Crystal & Space group & Theory & Result \\
\hline
As4P3Cl3 & Pc & PBE+D3(BJ) & lattice constant a 3.680 Å; lattice constant b 9.934 Å; lattice constant c 13.29 Å \\
BiRh4ZrLi2 & R-3m & PBE & lattice constant a 4.455 Å; lattice constant c 21.85 Å \\
TaNbO5 & P21/m & PBEsol & lattice constant a 3.843 Å; lattice constant b 7.704 Å; lattice constant c 6.755 Å \\
SnRb4S4 & P-43m & PBEsol & lattice constant a 6.674 Å; density 3.290 g/cm³; mean distance to the nearest neighbour 2.816 Å; mean distance from Sn to its 4 nearest neighbours 2.412 Å \\